When Li$_{2}$CsCl$_{3}$ (Immm) is calculated with hybrid DFT (HSE06), the calculated band-gap energy is 6.7 eV.
When calcite-type AlBO3 (R-3c) is calculated with hybrid DFT (HSE06), the calculated band-gap energy is 7.9 eV.
When CsSrP (P4/nmm) is calculated with DFT (r2SCAN), the calculated band-gap energy is 1.7 eV.
We ran DFT (r2SCAN) on HfAc$_{2}$ZnO$_{6}$ (I4/m) and found that its calculated band-gap energy is 3.8 eV.
We ran DFT (r2SCAN) on ReHf (Pm-3m) and found that its calculated band-gap energy is 0.0 eV.
We ran DFT (r2SCAN) on TlRu$_{2}$Mn$_{4}$Te$_{2}$ (P4/nmm) and found that its calculated band-gap energy is 0.0 eV.
We ran DFT (r2SCAN) on BaSrAlF7 (P4/nmm) and found that its calculated band-gap energy is 7.2 eV.
We ran DFT (r2SCAN) on Pr$_{2}$CBr (P6$_{3}$/mmc) (remark: 4f levels left out) and found that its calculated band-gap energy is 0.0 eV.
We ran DFT (r2SCAN) on PtFe$_{6}$MnN$_{2}$ (I4/mmm) and found that its calculated band-gap energy is 0.0 eV.